ZnMo₂O₇ (zinc molybdenum oxide) (P2₁, No. 4) / r2SCAN / formation enthalpy: -1.97 eV atom⁻¹
Ni4Be3Al (P4/mmm) / r2SCAN+rVV10 / formation enthalpy: -0.47 eV atom⁻¹
La₂PbHO (I-4m2, No. 119) / r2SCAN+rVV10 / formation enthalpy: -1.83 eV atom⁻¹
Bi2OSe2 (C2/m) / r2SCAN+D4 / formation enthalpy: -0.72 eV atom⁻¹
Ag₂CuFeO₄ (silver copper iron oxide) (C2/m, No. 12) / r2SCAN+U / formation enthalpy: -0.81 eV atom⁻¹
Sr₂Pt₅Cu₅ intermetallic (Pmmm, No. 47) / r2SCAN / formation enthalpy: -0.54 eV atom⁻¹
Ba3CdGa (Cmcm) / r2SCAN+rVV10 / formation enthalpy: -0.31 eV atom⁻¹
In2TiO5 (Pnma) / r2SCAN / formation enthalpy: -2.40 eV atom⁻¹
PaVB₄ (protactinium vanadium boride) (Cmmm, No. 65) / r2SCAN / formation enthalpy: -0.79 eV atom⁻¹
HgAl₂Te₄ (mercury aluminum telluride) (I-4, No. 82) / r2SCAN+rVV10 / formation enthalpy: -0.46 eV atom⁻¹
MgIrB (magnesium iridium boride) (P6₂22, No. 180) / r2SCAN+rVV10 / formation enthalpy: -0.48 eV atom⁻¹
Sr2BN2I (P21/m) / r2SCAN / formation enthalpy: -1.49 eV atom⁻¹